DFT results

Compound  Case  Theory  Remark  Result
amorphous InGaZnO4  In atom (bonded to 4 O; to 5 O without the defect; 2.74 Å from the defect) at an O vacancy (charge 0; the missing O was bonded to 2 In, 1 Ga and 1 Zn; nearest metals Ga at 1.4 Å, In at 2.0 Å, Zn at 2.5 Å, In at 2.7 Å and Zn at 3.2 Å)  DFT (r2SCAN)  not checked against measurements; a learned potential made the glass; with the core hole its sign may differ  initial-state In 1s core-level shift (CLS) from the mean In binding energy in the defect-free film -0.28 eV; initial-state ΔBE(In 1s) vs. the same atom without the defect -0.04 eV
AlH(CH₃)₂* → AlH(CH₃)* + CH₃* on Al-terminated RuAl(100)  -  rev-vdW-DF2  this method puts whole depositions too far uphill  reaction energy with each species adsorbed separately 0.50 eV